Calculated properties

Q: What does PET-MAD give for the (102) surface plane of tetragonal SrZnSb2 in P4/nmm?
A: The transition-state energy for NH3 dissociation (MLIP energies and geometries) is 0.29 eV, the MLIP molecular adsorption energy of NH3 (MLIP-relaxed structures) is -0.83 eV and the dissociative adsorption energy of NH3 with fragments on neighboring sites, relaxed and evaluated with a machine-learned potential is -0.19 eV.